| compound | system | functional | remark | result |
|---|---|---|---|---|
| bare Mo(110) | reaction [C4H4N]* + MoCl5 → Cl* + [C4H4N]MoCl4* at a full inhibitor layer of pyrrole (bound by pyrrole → C4H4N* + ½ H2; 4.6 per nm²), 1.54 nm² cell | r²SCAN+rVV10 | an unconfirmed saddle | Bader net atomic charge of the reacting N at the saddle point -1.17 e; Bader net atomic charge of the reacting Cl at the saddle point -0.62 e |
| amorphous Si3N4, surface groups: 4.3 NH2/nm² + 4.3 NH/nm² | reaction Ru(tmm)(CO)3 → Ru(tmm)(CO)2* + CO (Ru(tmm)(CO)3 = tricarbonyl(trimethylenemethane)ruthenium) at a full inhibitor layer of 1,2,4-triazole (bound by triazole + NH2* → C2H2N3* + NH3; 3.4 per nm²), less one molecule per cell,, surface cell area 1.16 nm² | r²SCAN+rVV10 | one patch of a glass that a learned potential made; the slab has a lower form | Bader net atomic charge of the reacting N at the saddle point -1.63 e; Bader net atomic charge of the reacting Ru at the saddle point 0.81 e; Bader net atomic charge of the reacting C at the saddle point 1.16 e |
| AlN(0001), with NH2 on three in four of the top Al atoms and NH3 on the rest, carrying the product of Ru(tmm)(CO)3 → Ru(tmm)(CO)2* + CO | reaction Ru(tmm)(CO)2* + H2 → Ru(tmm)(CO)2(H2) (which leaves the surface), surface cell area 1.00 nm² | r²SCAN+rVV10 | the polar slab has an unscreened field; the precursor's own reaction is doubtful | Bader net atomic charge of the reacting N at the saddle point -1.53 e; Bader net atomic charge of the reacting Ru at the saddle point 0.81 e |